Compound  Symmetry  Case  Theory  Remark  Result
In-Ga-Zn oxide (amorphous, 3:1:1 metal atomic ratio)  -  Zn atom (neighbours O at 1.94, 1.95 and 1.99 Å; H at 1.70 Å; nearest metal In at 3.04 Å; 1.7 Å from the defect) at an O vacancy holding one H (charge -1; as H on metal; the missing O was bonded to 2 In and 2 Zn; nearest metals Zn at 1.8 Å, Zn at 1.9 Å, In at 2.1 Å, In at 2.6 Å and Zn at 3.7 Å)  HSE06 ΔSCF on r²SCAN geometries  not checked against measurements; a learned potential made the glass; it may ionize in a larger cell; metals trap two of the electrons, and in HSE06 such forms are almost never as stable as charge +1; without the cell's charged background, about 0.2 eV higher per unit of positive charge  XPS chemical shift ΔEb of the Zn 2p level relative to its mean in the defect-free film 0.12 eV
4H-carborundum  P63mc, No. 186  F_i-Cl_C complex, on the quasi-cubic site of C, net spin 0 μB at charge +2 and 1 μB at charge +1  HSE06  other motions may carry the capture; the carrier moves to other atoms on the way, and a lower barrier may exist; such barriers missed their lab check, and real ones can be far lower  nonradiative electron capture barrier in the Marcus approximation, charge state +2 before capture 0.08 eV
α-cristobalite SiO2(101) surface with a single-silanol density of 4.9 nm⁻²  -  reaction O-VOCl2* + H2O → O-VCl2(OH)2* (addition across a double bond; following O-H* + VOCl3 → O-VOCl2* + HCl; the grafted V is bonded to one O of the surface), 1.63 nm² cell  r²SCAN+rVV10  not checked against measurements  energy of adsorption before reaction, with negative values for bound states -0.75 eV; product energy referenced to the separated reactants 0.29 eV; energy change from the separated reactants to the product, at the best site located 0.08 eV
amorphous Ga-Zn oxide (Ga:Zn = 2:1)  -  O atom (neighbours Ga at 1.83 Å (which has 4 O), Ga at 1.86 Å (4 O), Ga at 1.89 Å (4 O)), defect-free, quenched sample 2, 1 eV broadening, energy scale calibrated to ZnO's measured peak  LAK with a full core hole on r²SCAN geometries  such values missed their lab check; a learned potential made the glass  oxygen K-edge photoabsorption onset (defined by σ reaching 0.25 Mb) 533.23 eV; centroid energy of the O K-edge absorption spectrum between 528 and 548 eV 538.97 eV; E_peak of the O K-edge absorption (single peak) 537.2 eV
monoclinic HfO2(-111) hydroxylated to 2.3 bridged and 2.3 terminal OH groups/nm²  -  surface O atom (bonded to 2 Hf, and to Ir of the adsorbate; 0.7 Å below the adsorbate-free surface's top heavy atom) beside the adsorbed product of the step O-H* + Ir(acac)3 → O-Ir(acac)2* + Hacac, coverage 0.76 per nm²  r²SCAN ΔSCF on r²SCAN+rVV10 geometries  its lab check passed, but had no case like this; the product may have lower forms  O 1s binding energy (referenced to the vacuum level of the adsorbate-free surface, calibrated to one measured line) 534.87 eV; O 1s BE shift from the substrate signal -0.33 eV; initial-state contribution to the substrate-referenced oxygen 1s binding-energy shift -0.29 eV; ΔBE_final(O 1s) vs. substrate peak -0.04 eV
C on O's site with added H near the interface of amorphous HfO2 on amorphous InGa3Zn2O8  -  6.8 Å into the amorphous InGa3Zn2O8 from interface 2  r2SCAN  one site in one model; one charge is only metastable; includes a wider rearrangement of the stack; an unsure charge correction; its depth differs with its charge; the same calculation in HSE06 missed its lab check  ε(+5/+4) − E_VBM, a-InGa3Zn2O8 2.90 eV
aqueous cleavage of the Si-Si bond of SiH2-Si on an edge of a ten-atom cage cut from silicon and capped with H, as on a (100) face (a cluster model of silicon) by acid hydrolysis with H3O⁺  -  3 further explicit waters, etchant at 1 mol/L, direct path with no adduct  LC-ωPBE-D3(BJ)/SMD//B3LYP-D4  this method missed its lab check; probably too high, as the hydronium must stay beside the bond  Gibbs free energy of activation ΔG‡ at 25 °C for the greatest climb from the reactants or any previously reached minimum 181.8 kJ/mol; log₁₀(k_TST/s⁻¹) per bond (25 °C, [etchant] = 1 M) -19.1
reaction SiH2I2* → SiHI2* + H* on Si-terminated CoSi2(111) precovered with 2.7 Me-amd per nm²  -  1.49 nm² cell, Me-amd: N,N'-dimethylacetamidinate  RPBE//rev-vdW-DF2  the layer has a lower arrangement that the search missed; the barrier may be too low, as DFT didn't follow the whole path; the reactant is unbound in this method, so this means little  forward barrier Ea,fwd, referenced to the adsorbed reactant 1.13 eV
reaction Rh(acac)(cod)* → Rh(CH3C(O)CHC(CH2)O)(cod)* + H* on Rh(211) precovered with 1.1 acac per nm²  -  1.78 nm² cell, acac: acetylacetonate, cod: 1,5-cyclooctadiene  RPBE//rev-vdW-DF2  the reactant is unbound in this method, so this means little  forward barrier Ea,fwd, referenced to the adsorbed reactant 0.52 eV
tetragonal (P42/nmc) HfO2 with Er on 6.25% of the cation sites and compensating vacancies on 1.56% of the O sites  -  clamped to the polar phase's (001) plane at -2% biaxial strain, in its own lowest orientation, one quasi-random Hf30Er2O63 cell  HSE06 on r²SCAN+rVV10 geometries  the same calculation in r2SCAN+rVV10 missed its lab check  relative energy with respect to the ferroelectric Pca2_1 film 28.3 meV per formula unit
H2 adsorbed on Ir(111) precovered with 5.8 N per nm²  -  1.03 nm² cell  rev-vdW-DF2  this method missed its lab check on clean surfaces; a stray imaginary mode, so a lower structure may lie near  E_ads (negative if bound) -0.07 eV; ΔΔE_ads vs. clean surface (positive = weaker binding) -0.03 eV
V-doped β-Ga2O3 (C2/m, 4.17% of Ga sites substituted, 1.6×10²¹ cm⁻³)  -  periodic array of neutral dopants, site beside 6 O, at the undoped r2SCAN lattice, site symmetry m, no spin-orbit coupling  HSE06 on r²SCAN geometries  not checked against measurements  theoretical mean energy of the majority-spin V d level in the gap above the valence band edge 1.54 eV; theoretical Ed,min − EV for the majority-spin V d level in the gap 1.39 eV; theoretical top of the majority-spin V d level in the gap above the valence band edge 1.68 eV; filling of the majority-spin V d level in the gap 100 %; percentage of the majority-spin V d level in the gap residing on V 81 %
pristine Mo(110) slab  -  band of the up-and-down vibration of H bonded to three Mo (mixed with the in-plane vibration of H bonded to three Mo; the lower in wavenumber of 2 such; one mode per cell) at the reacting site after the step SiH3* → SiH2* + H* (earlier: SiH4 dissociates at its bond to H), 1.1 nm² cell  r²SCAN+rVV10  not checked against measurements; the product may have lower forms  infrared intensity per cell for polarization perpendicular to the surface 0.0 km/mol
In-Ga-Zn oxide (amorphous, 1:2:1 metal atomic ratio)  -  O atom (bonded to 2 In and 2 Ga; 2.81 Å from the defect) at interstitial H (charge -1; as H on metal; nearest metals In at 1.7 Å, Ga at 1.8 Å, Ga at 2.5 Å, Zn at 3.1 Å and Ga at 3.4 Å)  r2SCAN  such values missed their lab check; a learned potential made the glass; usually not the lowest form at this charge; includes a lasting rearrangement of the glass  ¹⁷O NMR quadrupolar coupling parameter C_Q -1.82 MHz; electric field gradient asymmetry parameter 0.27
MoO2Br2_ads → MoO2Br_ads + Br_ads on silicon-terminated Mo5Si3(110)  -  -  RPBE//rev-vdW-DF2  this method puts whole depositions too far uphill  ΔrE for separately adsorbed species -0.83 eV
wurtzite GaN  P63mc  Zn on Ga's site next to interstitial F, charge 0, atom: F with 1 N at 1.53 Å and 1 Zn at 1.94 Å, part of the defect  PBEsol ΔSCF on r²SCAN geometries  such values missed their lab check, which had only other elements  ΔEB(F 1s) relative to F_N (q = +2) -0.83 eV
baddeleyite (zirconium(IV) oxide)  -  Sr_Zr-Ge_Zr complex, charge -1, spin 1/2, about C1 symmetry, nucleus: Zr with 7 O at 2.00 to 2.36 Å, 2.15 Å from the atom with the most spin  HSE06  this charge is never the stable one; the isotropic part is numerically unsure by about 3 MHz; the isotropic part lacks core polarization  ⁹¹Zr principal hyperfine coupling constant of smallest magnitude 11.7 MHz; ⁹¹Zr principal hyperfine coupling constant of intermediate magnitude 13.2 MHz; ⁹¹Zr principal hyperfine coupling constant of largest magnitude 14.1 MHz
cubic Cu (copper)  Fm-3m, No. 225  brittle cleavage along a (111) sheet of Fe solutes occupying Cu lattice sites, 4.52 Fe per nm² or 1 per 4 primitive cells of the plane, neutral cell, cut between atomic planes 2.06 Å apart  r2SCAN  not checked against measurements; the guest has several magnetic states, and may not be in the lowest  relative shift of the maximum traction from the pure-crystal value 0.7 %
titanium-doped ZrO2 in the polar Pca2_1 phase, Ti on 12.5% of cation sites  -  (001) film at 0% biaxial strain, one quasi-random Zr28Ti4O64 cell, uniform polarization reversal through the tetragonal structure  r²SCAN+rVV10  -  average anion displacement relative to the cations 0.542 Å; mean effective charge of an anion over its switching displacement -1.97 e
interstitial H near the interface of ZrO2/SiO2 on Si(001)  -  0.7 Å into the amorphous SiO2 from interface 2, the first interface of SiO2 with ZrO2, bonded to 1 O at charge +1, bonded to 1 Zr at charge -1  r2SCAN  one site in one model; its depth differs with its charge; the same calculation in HSE06 missed its lab check  thermodynamic transition level ε(+1/-1) relative to the Si valence band maximum 0.32 eV
protolytic elimination of HF from MoO2F2 + H2O2 to form MoO2(OOH)F in the gas phase  -  -  CCSD(T)//ωB97X-D3(BJ)  the same calculation in ωB97M-V missed its lab check on activation energies; its basis overbinds saddles with such heavy atoms, so the barrier is probably too low  enthalpy barrier at 298 K with respect to the free reactants on the singlet potential energy surface 14.2 kJ/mol
In-Ga-Zn oxide (amorphous, 2:3:1 metal atomic ratio)  -  Ga atom (neighbours O at 1.85, 1.87, 2.15 and 2.16 Å; H at 1.58 Å; nearest metal In at 3.29 Å; 1.58 Å from the defect) at an O vacancy holding two H (charge +2; as one H on metal and a hydroxyl; the missing O was bonded to 2 In and 2 Ga; nearest metals Ga at 1.9 Å, Ga at 2.4 Å, In at 2.5 Å, In at 3.0 Å and In at 3.4 Å)  LAK ΔSCF on r²SCAN geometries  not checked against measurements; a learned potential made the glass; without the cell's charged background, about 0.2 eV higher per unit of positive charge  XPS chemical shift ΔEb of the Ga 2p level relative to its mean in the defect-free film 0.16 eV
ZrB2  P6/mmm  Na migration by the vacancy mechanism, on Zr's site, paired with a vacancy of Zr  PBEsol on r²SCAN geometries  not checked against measurements; may not be converged with the cell's size; a lower, disordered structure isn't counted  Eb(solute–vacancy), with Eb > 0 for attraction -0.48 eV
In2O3 in the amorphous phase  -  In atom (neighbours O at 2.04, 2.10, 2.10 and 2.32 Å; nearest metal In at 3.16 Å; 1.62 Å from the defect) at an O vacancy with one H 3.3 Å away (charge 0; as H on metal; the missing O was bonded to 3 In; the metals nearest to the vacant site are In at 1.6 Å, In at 2.1 Å, In at 2.4 Å, In at 3.1 Å and In at 3.8 Å)  r2SCAN  a learned potential made the glass; this form is never the stable one in HSE06  s contribution to the local spin moment in the PAW sphere 0.042 electrons; p-projected spin density integrated over the atomic PAW sphere 0.040 electrons; l = 2 spin population in the atom's PAW augmentation sphere 0.011 electrons
an In vacancy near the interface of pseudomorphic In0.5Ga0.5As on InP(001)  -  5.1 Å into the In0.5Ga0.5As from interface 1, at a site bonded to 4 As  HSE06  one site in one model; one charge is only metastable; the defect moves or rebonds away from this site; not converged with the cell's size; this method missed its lab check  +1/0 trap level above the InP valence band edge 1.28 eV; E_CBM(InP) − ε(+1/0) 0.04 eV
gas-phase ligand exchange WOF4 + (CH3)2NNH2 → WO(CH3N(CH3)NH)F3 + HF  -  -  transition-state theory with Eckart tunneling on PBE0-D3(BJ)//ωB97X-D3(BJ)  the same calculation in ωB97M-V missed its lab check on rates; overstated, as the saddle lies below the reactants  log10 of the high-pressure-limit rate constant (cm³ molecule⁻¹ s⁻¹) at 100 °C -13.6; log10 of the high-pressure-limit rate constant (cm³ molecule⁻¹ s⁻¹) at 200 °C -14.0; log10 of the high-pressure-limit rate constant (cm³ molecule⁻¹ s⁻¹) at 300 °C -14.2; log10 of the high-pressure-limit rate constant (cm³ molecule⁻¹ s⁻¹) at 400 °C -14.4
gaseous Cu(acac)(C2Me2)  -  name: (acetylacetonato)(2-butyne)copper  binary-encounter-Bethe (BEB) theory on G0W0 levels//ωB97X-D3(BJ)  not checked against measurements  total electron ionization cross section at 10 eV 0.607 Å²; total electron ionization cross section at 12 eV 1.65 Å²; total electron ionization cross section at 15 eV 3.89 Å²; total electron ionization cross section at 20 eV 9.84 Å²; total electron ionization cross section at 30 eV 18.8 Å²; total electron ionization cross section at 50 eV 27.0 Å²
amorphous Ga-Zn mixed oxide with a molar Ga-to-Zn ratio of 1:5  -  H atom (of a hydroxyl; nearest O at 0.968 and 3.02 Å; its O has Zn at 2.02 Å (which has 4 O), Zn at 2.10 Å (4 O), Zn at 2.10 Å (4 O)) at an O vacancy holding two H (charge +2; as one H on metal and a hydroxyl; the missing O was bonded to 1 Ga and 3 Zn; nearest metals Ga at 1.8 Å, Zn at 1.9 Å, Zn at 2.5 Å, Ga at 3.2 Å and Zn at 3.2 Å)  HSE06 on r²SCAN geometries  such values missed their lab check, which had only other elements; a learned potential made the glass  ²H quadrupolar coupling constant (C_Q) 0.302 MHz; electric field gradient asymmetry parameter 0.02
an O vacancy with added N near the interface of amorphous HfO2 on amorphous In3GaZn2O8  -  0.5 Å into the amorphous In3GaZn2O8 from interface 2  r2SCAN  one site in one model; a metastable level in HSE06; the glass itself may hold the carrier; includes a wider rearrangement of the stack; the same calculation in HSE06 missed its lab check  ε(+4/+3) − E_VBM, a-In3GaZn2O8 0.99 eV
polar o-ZrO2 co-doped on the cation sublattice with Sc (3.12%) and V (3.12%)  -  stress-free, one quasi-random Zr30ScVO64 cell, lowest unconstrained path found for polarization reversal in 32 formula units  HSE06 on r²SCAN+rVV10 geometries  not checked against measurements; its saddle is one of uniform reversal  polarization switching barrier 20.5 meV per formula unit
decomposition of SiH3CH3* to CH3* + SiH3* on t-MoSi2(112) with Si termination and a precoverage of 2.4 (CH3)3CN/nm²  -  1.65 nm² cell  rev-vdW-DF2  not checked against measurements  ΔrE for separately adsorbed species -0.43 eV
In-Ga-Zn oxide (amorphous, 1:3:6 metal atomic ratio)  -  O atom (bonded to 4 Zn at 1.92 to 2.10 Å), defect-free, quenched sample 5  r2SCAN  such values missed their lab check; a learned potential made the glass  ¹⁷O NMR quadrupolar coupling parameter C_Q -1.64 MHz; electric field gradient asymmetry parameter 0.80